Computed values

r²SCAN+U predicts that Mn(HPO3)(HPO4) [#1] has a density of 2.93 g/cc and an energy above the lowest-energy combination of other phases of 249 meV per atom. r²SCAN+rVV10 gives CdV2SBr4 [#164] a density of 4.93 g/cc and a cohesive energy Ec of 3.69 eV/atom. r2SCAN meta-GGA predicts that FeMo3S4 (iron molybdenum sulfide) [#2] has a density of 5.76 g/cc, an energy above the lowest-energy combination of other phases of 23 meV per atom and a cohesive energy Ec of 4.88 eV/atom. r2SCAN meta-GGA gives Sr3ZnRhO6 (strontium zinc rhodium oxide) [#167] a density of 5.93 g/cc, an energy above the lowest-energy combination of other phases of -11 meV per atom, a cohesive energy Ec of 4.94 eV/atom and a Fermi-level density of states of 0.42 per eV per atom. r2SCAN meta-GGA predicts that Fe2SiSe4 [#121] has a density of 4.15 g/cc, an energy above the lowest-energy combination of other phases of 134 meV per atom and a cohesive energy Ec of 3.77 eV/atom. r2SCAN meta-GGA gives LiMnRuAs (lithium manganese ruthenium arsenide) [#67] a density of 7.09 g/cc, a cohesive energy Ec of 3.75 eV/atom and a Fermi-level density of states of 0.30 per eV per atom. r2SCAN meta-GGA gives CaGa2Ge2 (calcium gallium germanide) [#164] a density of 4.98 g/cc, a cohesive energy Ec of 3.48 eV/atom and a Fermi-level density of states of 0.14 per eV per atom. r2SCAN meta-GGA predicts that intermetallic Lu6Co6Ni16Al [#225] has a density of 10.03 g/cc, an energy above the lowest-energy combination of other phases of 24 meV per atom, a cohesive energy Ec of 4.90 eV/atom and a Fermi-level density of states of 0.48 per eV per atom. Experiment gives GeF2 (P212121) a density of 3.64 g/cm³ (orthorhombic, 298 K) and a cohesive energy of 4.19 eV per atom (heats of formation). r2SCAN meta-GGA gives GeF2 [#19] a density of 3.75 g/cc, an energy above the lowest-energy combination of other phases of 12 meV per atom and a cohesive energy Ec of 4.05 eV/atom. r2SCAN meta-GGA predicts that Na3SrTaO5 (sodium strontium tantalum oxide) [#2] has a density of 5.18 g/cc, an energy above the lowest-energy combination of other phases of 23 meV per atom and a cohesive energy Ec of 5.31 eV/atom. r2SCAN meta-GGA gives Co4Si3B [#146] a density of 6.88 g/cc, a cohesive energy Ec of 5.20 eV/atom and a Fermi-level density of states of 0.289 per eV per atom. r2SCAN meta-GGA gives ZrSbO3F3 [#146] a density of 4.43 g/cc, an energy above the lowest-energy combination of other phases of 85 meV per atom and a cohesive energy Ec of 5.21 eV/atom. r2SCAN meta-GGA predicts that MgOs2O6 (magnesium osmium oxide) [#136] has a density of 8.55 g/cc, an energy above the lowest-energy combination of other phases of -74 meV per atom and a cohesive energy Ec of 5.47 eV/atom. DFT (PBE) predicts that GdBO2F2 [#63] has a density of 4.98 g/cc, an energy above the lowest-energy combination of other phases of 158 meV per atom and a cohesive energy Ec of 6.23 eV/atom. Measurements on CO2 (solid, Pa-3) find a density of 1.627 g/cm³ (143 K). DFT (PBE) gives CO2-V a density of 3.11 g/cc, an energy above the lowest-energy combination of other phases of 493 meV per atom and a cohesive energy Ec of 5.56 eV/atom. r²SCAN+D4 gives tetragonal antiperovskite Li2(OH)Cl a density of 1.94 g/cc and an energy above the lowest-energy combination of other phases of 7 meV per atom.